[HISS] C on O's site with added H near the interface of amorphous Al2O3 on β-Ga2O3(-201), 0.8 Å into the β-Ga2O3 from interface 1 (remark: one site in one model; a metastable level in HSE06; the passivant doesn't stay bonded at the defect; the defect moves or rebonds away from this site; an unsure charge correction; the same calculation in HSE06 missed its lab check): (+7/+6) trap energy level above the β-Ga₂O₃ valence band (ET − EV) = 4.60 eV